HSE06 predicts that Pb2HgS2Cl2 [C2/m] has a minimum first-shell coordination distance d_min of Cl of 2.972 Å and a maximum first-shell Cl–neighbour separation r_max of 3.746 Å.
GAM predicts that SrAg3Ga [I4mm] has an average volume per atom of 25.6 Å³/atom.
HSE06 gives EuNi4Sb2 [P42/mnm] (remark: doubtful: it includes the strain energy of another functional's geometry) a ΔE_f of -0.34 eV atom⁻¹.
HSE06 gives TaMoRh8 [Cmmm] (-1% (001) biaxial strain) a N(E) within ~0.2 eV of E_F of 0.670 states/eV per atom, an energy relative to the unstrained structure of 3.680 meV/atom and an average in-plane stress (tensile positive) of -4.202 GPa.
MACE-MPA-0 (machine-learned potential) predicts that La2Al4Si4ON [P4/mmm] (remark: doubtful: it relaxed to a cell whose proportions differ from the given one's by over 8%) has a Hill-averaged shear modulus G_H of 22.30 GPa, a VRH-averaged elastic modulus E of 63.03 GPa, a c11 of 140.7 GPa, a c12 of 78.45 GPa, a c13 of 107.7 GPa and a c33 of 317.9 GPa.
PBEsol gives CdH2F4 [Fddd] a total (electronic + ionic) dielectric constant of 8.5.
HSE06 predicts that ordered GaSb0.25As0.75 [P63mc] has a cell parameter a of 8.166 Å, a lattice parameter c of 6.727 Å, a density ρ of 5.346 g/cm³ and an average nearest-neighbor distance ⟨d_NN⟩ of 2.484 Å.
BLYP gives H4MnAs3NS6 [R3] (+1.5% (0001) biaxial strain) a maximum site-projected spin moment of 4.465 Bohr magnetons.